Calculations on TiNiZnIn (F-43m) with r2SCAN yield a states at the Fermi level per eV per atom of its element (Ti 3d) of 1.04, a states at the Fermi level per eV per atom of its element (Ni 3d) of 0.47, a states at the Fermi level per eV per atom of its element (Zn 3d) of 0.008, a states at the Fermi level per eV per atom of its element (In 5s) of 0.015 and a states at the Fermi level per eV per atom of its element (In 5p) of 0.17. Calculations on Y₂CoRuZn (Imm2, orthorhombic) with r2SCAN yield a states at the Fermi level per eV per atom of its element (Y 4d) of 0.65, a states at the Fermi level per eV per atom of its element (Co 3d) of 0.66, a states at the Fermi level per eV per atom of its element (Ru 4d) of 0.55 and a states at the Fermi level per eV per atom of its element (Zn 3d) of 0.015. With r2SCAN, we obtain for V₄Mo₂Ge₃C₃ (C2/c, monoclinic) a states at the Fermi level per eV per atom of its element (V 3d) of 1.24, a states at the Fermi level per eV per atom of its element (Mo 4d) of 0.93, a states at the Fermi level per eV per atom of its element (Ge 4s) of 0.044, a states at the Fermi level per eV per atom of its element (Ge 4p) of 0.21 and a states at the Fermi level per eV per atom of its element (C 2p) of 0.086. Calculations on LaCe₂AcN₄ (P2/m, monoclinic) with r2SCAN yield a states at the Fermi level per eV per atom of its element (La 5d) of 0.43, a states at the Fermi level per eV per atom of its element (La 4f) of 0.041, a states at the Fermi level per eV per atom of its element (Ce 5d) of 0.19, a states at the Fermi level per eV per atom of its element (Ce 4f) of 1.63, a states at the Fermi level per eV per atom of its element (Ac 6d) of 0.39 and a states at the Fermi level per eV per atom of its element (Ac 5f) of 0.043. With r2SCAN, we obtain for Pd₅AlSe (P4/mmm, tetragonal) a states at the Fermi level per eV per atom of its element (Pd 4d) of 0.44, a states at the Fermi level per eV per atom of its element (Al 3p) of 0.27 and a states at the Fermi level per eV per atom of its element (Se 4p) of 0.68. Calculations on Y6As3TeS2 (C2/m) with r2SCAN yield a states at the Fermi level per eV per atom of its element (Y 4d) of 0.55, a states at the Fermi level per eV per atom of its element (As 4s) of 0.004, a states at the Fermi level per eV per atom of its element (As 4p) of 0.073, a states at the Fermi level per eV per atom of its element (Te 5s) of 0.004, a states at the Fermi level per eV per atom of its element (Te 5p) of 0.090 and a states at the Fermi level per eV per atom of its element (S 3p) of 0.064. With r2SCAN, we obtain for Mn₂FeSi (Pmmm, orthorhombic) a states at the Fermi level per eV per atom of its element (Mn 3d) of 0.48, a states at the Fermi level per eV per atom of its element (Fe 3d) of 0.56 and a states at the Fermi level per eV per atom of its element (Si 3p) of 0.18. Calculations on Ti₃RhN (Cmcm, orthorhombic) with r2SCAN yield a states at the Fermi level per eV per atom of its element (Ti 3d) of 0.52, a states at the Fermi level per eV per atom of its element (Rh 4d) of 0.20 and a states at the Fermi level per eV per atom of its element (N 2p) of 0.030. With r2SCAN, we obtain for Ni₂PdCu₆ (P6̄m2, hexagonal) a states at the Fermi level per eV per atom of its element (Ni 3d) of 0.94, a states at the Fermi level per eV per atom of its element (Pd 4d) of 0.50 and a states at the Fermi level per eV per atom of its element (Cu 3d) of 0.098. Calculations on Rb₃Co₂Cl₈ (R3̄m, rhombohedral) with r2SCAN+U+rVV10 yield a states at the Fermi level per eV per atom of its element (Co 3d) of 2.15 and a states at the Fermi level per eV per atom of its element (Cl 3p) of 0.37. With r2SCAN, we obtain for Cu₃Se₈ (R3̄, rhombohedral) a states at the Fermi level per eV per atom of its element (Cu 3d) of 0.59 and a states at the Fermi level per eV per atom of its element (Se 4p) of 0.80. With r2SCAN, we obtain for MgNi₃Zn₂ (P4/mmm, tetragonal) a states at the Fermi level per eV per atom of its element (Ni 3d) of 0.31 and a states at the Fermi level per eV per atom of its element (Zn 3d) of 0.010.